DFT (PBEsol) gives SnPt₂₃Al₈ (P4/mmm) a mean density of states in a window of roughly ±0.4 eV centred on E_F of 0.428 states/eV per atom.

r2SCAN+D3(BJ) gives a neutral Ta-on-Mo antisite (site 2 of 2) in Ta2Mo2S7Te (P3m1) (36-atom cell) a mean density of states in a window of roughly ±0.4 eV centred on E_F of 0.470 states/eV per atom.

HSE06 hybrid DFT gives a neutral vacant F site (site 1 of 3) in AgRhF₅ (C2/c) (calculated in a cell of 28 atoms) a mean density of states in a window of roughly ±0.4 eV centred on E_F of 0.193 states/eV per atom, a spin polarization ratio near the Fermi energy of -95.39 %, a total spin magnetic moment of the cell of 5 μ_B and a largest on-site spin moment of 0.701 μ_B.

HSE06 hybrid DFT predicts that ordered Nb₂CSi₀.₅Sn₀.₅ (P6̄m2) has a mean density of states in a window of roughly ±0.4 eV centred on E_F of 0.380 states/eV per atom.

r2SCAN+rVV10 gives a neutral B interstitial in Ta4Co3 (P6/mmm) (28-atom cell) a mean density of states in a window of roughly ±0.4 eV centred on E_F of 0.830 states/eV per atom.

HISS gives a Cd-on-Al substitution in Ta₄AlC₃ MAX phase (16.7% Cd doping) a mean density of states in a window of roughly ±0.4 eV centred on E_F of 0.239 states/eV per atom.

HSE06 hybrid DFT gives the neutral Sr self-interstitial in Sr₂Cu₄ZnSi₃ (P4̄m2) (calculated in a cell of 30 atoms) a mean density of states in a window of roughly ±0.4 eV centred on E_F of 0.304 states/eV per atom.

HISS predicts that Ca₆Al₂O (C2/m) has a mean density of states in a window of roughly ±0.4 eV centred on E_F of 0.516 states/eV per atom.

r2SCAN meta-GGA predicts that an Au-on-Rh substitution (site 2 of 3) in La₂Rh₄NiAs₃ (C222) (substituted fraction x = 1/12) has a mean density of states in a window of roughly ±0.4 eV centred on E_F of 0.667 states/eV per atom, a spin polarization ratio near the Fermi energy of -15.07 %, a total spin magnetic moment of the cell of 3.109 μ_B and a largest on-site spin moment of 0.739 μ_B.

DFT-LDA predicts that SnSi₂Ge₃ (Cmc2₁) has a mean density of states in a window of roughly ±0.4 eV centred on E_F of 0.114 states/eV per atom.

HSE06 hybrid DFT predicts that Ti4N (Pm-3m) has a mean density of states in a window of roughly ±0.4 eV centred on E_F of 0.726 states/eV per atom.

r2SCAN meta-GGA gives an Al-on-Ga substitution in LaCu₂GaGe (P4/nmm) (25% Al doping) a mean density of states in a window of roughly ±0.4 eV centred on E_F of 0.385 states/eV per atom.